First-principles data

compound, space group, system, functional, remark, result
NiO, Fm-3m, "+1.5% biaxial strain in the (001) plane, other dimensions held", DFT (LDA), not the ground state; doubtful, ΔE vs. the undeformed cell 6.018 meV atom⁻¹; mean in-plane stress (negative in compression) 7.296 GPa
ordered ZnS₀.₇₅Se₀.₂₅, "P3m1, trigonal", "+2% strain along [11-20], no Poisson relaxation", PET-OMat-S (machine-learned potential), -, ΔE vs. the undeformed cell 2.786 meV atom⁻¹; σ_uniaxial (tensile > 0) 2.078 GPa
delafossite PdCoO₂, "R-3m, rhombohedral", "-1.5% strain along [11-20], no Poisson relaxation", PET-OMat-S (machine-learned potential), -, ΔE vs. the undeformed cell 2.090 meV atom⁻¹; σ_uniaxial (tensile > 0) -4.241 GPa
PbSrTi2O6, P4mm, +3% uniaxial strain along [110], PET-OMat-S (machine-learned potential), -, ΔE vs. the undeformed cell 6.810 meV atom⁻¹; σ_uniaxial (tensile > 0) 6.052 GPa
ordered Ge₀.₂₅Si₀.₇₅O₂, "Cmmm, orthorhombic", biaxially strained by -3% in the (010) plane, DFT-PBE, -, ΔE vs. the undeformed cell 38.87 meV atom⁻¹; mean in-plane stress (negative in compression) -26.20 GPa
Ca₃CTe, "Pm-3m, cubic", "-2.25% strain along [001], no Poisson relaxation", DFT-PBEsol, -, ΔE vs. the undeformed cell 4.266 meV atom⁻¹; σ_uniaxial (tensile > 0) -2.624 GPa
InGe₂SbS₅, -, "isolated sheet, +2.4% in-plane biaxial strain", MACE-MPA-0 (machine-learned potential), -, ΔE vs. the undeformed cell 7.587 meV atom⁻¹; average in-plane stress (tensile positive) 3.382 N/m
PtNiGeSi, P21, +1% biaxial strain in the (100) plane, WC, doubtful: it includes the strain energy of another functional's geometry, ΔE vs. the undeformed cell 0.047 meV atom⁻¹